r²SCAN+rVV10 run on H2I3 [Fdd2] finished: E_form = 0.1 eV atom⁻¹
r²SCAN shifted to the HSE06 gap run on Ra2CmO4 [Pbam] finished: RI (long-wavelength limit) = 2.12, ε∞ = 4.50, index of refraction n for 589 nm light = 2.00, birefringence Δn at long wavelengths = 0.143, birefringence (λ = 589 nm) = 0.498, direct optical absorption onset E_onset at 1 μm⁻¹ = 1.78 eV
DFT (r2SCAN) run on In3Al5O12 [Ia-3d] finished: K/μ = 1.94, vl = 7.60 km s⁻¹, transverse wave speed cT = 4.20 km s⁻¹, average sound speed v_avg = 4.68 km s⁻¹, T_Debye = 639 K, glass limit of κ_lat = 1.9 W/(m·K)
r²SCAN+U run on Ba2V2F11 [P32] finished: E_form = -3.5 eV atom⁻¹
r²SCAN+U run on Ra2Cu2Cm2Ti2O11 [P4/mmm] finished: E_form = -2.9 eV atom⁻¹
r²SCAN+rVV10 run on RbNaS [P4/nmm] finished: K/μ = 2.01, vl = 3.91 km s⁻¹, transverse wave speed cT = 2.14 km s⁻¹, average sound speed v_avg = 2.39 km s⁻¹, T_Debye = 236 K, glass limit of κ_lat = 0.50 W/(m·K)
r²SCAN+rVV10 run on Rb2ReBr5F [I4mm] finished: number of 4p electrons per rubidium atom in filled states = 6.0, band center ε_4p − E_VBM of occupied Rb states = -10.14 eV, number of 5d electrons per rhenium atom in filled states = 5.0, band center ε_5d − E_VBM of occupied Re states = -2.98 eV, number of 4p electrons per bromine atom in filled states = 5.4, band center ε_4p − E_VBM of occupied Br states = -2.46 eV
r²SCAN+rVV10 run on BeGaI3 [Ama2] finished: EFG tensor eigenvalue Vzz for Be = -0.33 ×10²¹ V/m², asymmetry parameter η of the Be EFG tensor = 0.31, modulus of the beryllium nuclear quadrupole coupling e²Qq/h = 0.418 MHz, highest-frequency Be NQR line = 0.212 MHz, EFG tensor eigenvalue Vzz for Ga = -1.22 ×10²¹ V/m², asymmetry parameter η of the Ga EFG tensor = 0.45
DFT (r2SCAN) run on Zr2NiSb2 [P63/mmc] finished: imaginary part of the dielectric constant due to interband transitions at 3 eV = 12, imaginary part of the dielectric constant due to interband transitions at 5 eV = 11
hybrid DFT (HSE06) run on monoclinic Y2O3 [C2/m] finished: theoretical lowest direct bandgap = 5.82 eV, bandgap calculated with spin–orbit coupling (SOC) = 5.60 eV [measured: Y2O3 (Ia-3): band gap 5.6 eV (approximate); Y2O3 (cubic, Ia-3): band gap 5.6 eV]
DFT (r2SCAN) run on CaScAu4Al2 [R-3m] finished: mean Bader basin volume V_Bader of Ca = 13.2 Å³, mean Bader basin volume V_Bader of Sc = 10.3 Å³, mean Bader basin volume V_Bader of Au = 27.7 Å³, mean Bader basin volume V_Bader of Al = 9.9 Å³
r²SCAN+U run on Na4CrO4 [P-1] finished: ⟨q_Bader⟩(Na) = 0.86 e, ⟨q_Bader⟩(Cr) = 1.91 e, ⟨q_Bader⟩(O) = -1.34 e
r²SCAN+SOC run on K2ZnHfO4 [I-4] finished: valence-band spin splitting Δv = 71 meV, conduction-band spin splitting = 0.00 meV
r²SCAN+rVV10 run on indium bismuthide (InBi) [I4/m] finished: density = 9.06 g cm⁻³
DFT (r2SCAN) run on ScHfAu2 [P4/mmm] finished: mean Bader basin volume V_Bader of Sc = 10.9 Å³, mean Bader basin volume V_Bader of Hf = 14.4 Å³, mean Bader basin volume V_Bader of Au = 26.1 Å³
r²SCAN+rVV10 run on C30H28Cl2N4O2Pt [P-1] finished: electron density-of-states effective mass = 11 mₑ, Nc at room temperature = 8.7e+20 per cm³, energy of the next conduction band above the lowest one = 0.09 eV, hole DOS effective mass = 16 mₑ, effective valence band density of states (300 K) = 1.7e+21 per cm³, energy spacing of the two uppermost valence bands = 0.11 eV
r²SCAN+rVV10 run on Rb3Ca2Br3Cl4 [Immm] finished: mean Bader basin volume V_Bader of Rb = 31.1 Å³, mean Bader basin volume V_Bader of Ca = 12.7 Å³, mean Bader basin volume V_Bader of Br = 40.8 Å³, mean Bader basin volume V_Bader of Cl = 38.2 Å³
DFT (r2SCAN) run on MgCuSn [P63mc] finished: product of resistivity and electron mean free path along the least favourable axis = 10.9 ×10⁻¹⁶ Ω m²
DFT (r2SCAN) run on ZrTi2NiPd3As4 [Pm] finished: nearest-neighbour Ni–As distance = 2.38 Å, nearest-neighbour Pd–As distance = 2.44 Å, nearest-neighbour Ti–As distance = 2.57 Å, nearest-neighbour Zr–As distance = 2.68 Å
DFT (r2SCAN) run on ZrPt2 [I4/mmm] finished: closest Pt–Pt contact distance = 2.79 Å, nearest-neighbour Zr–Pt distance = 2.83 Å
r²SCAN shifted to the HSE06 gap run on Rb3MgCd2F9 [P-3m1] finished: RI (long-wavelength limit) = 1.49, ε∞ = 2.21, index of refraction n for 589 nm light = 1.50, birefringence Δn at long wavelengths = 0.001, birefringence (λ = 589 nm) = 0.001, Abbe number Vd = 88
r²SCAN+rVV10 run on RbIBr3 [Pmmn] finished: ħω_p = 3.18 eV, rms Fermi velocity ⟨v_F²⟩^(1/2) = 12.0 ×10⁵ m/s, ρλ = 58.0 ×10⁻¹⁶ Ω m², lowest free-carrier plasma energy = 0.04 eV, maximum plasma frequency = 5.51 eV, resistivity–mean free path product along the best axis = 19.3 ×10⁻¹⁶ Ω m²
DFT (r2SCAN) run on V2WCr3 [Cmmm] finished: unscreened Drude plasma frequency ħω_p = 5.95 eV, lowest principal unscreened plasma frequency = 5.66 eV, energy of the lowest plasmon mode = 10.86 eV, total solar absorptance of an opaque surface = 41 %, visible light transmission (VLT) through a 10 nm film = 12 %, width of the photon-energy range with hyperbolic dispersion = 0.00 eV
r²SCAN+rVV10 run on Rb3UPu2S6 [C2/m] finished: average electron effective mass = 6.50 mₑ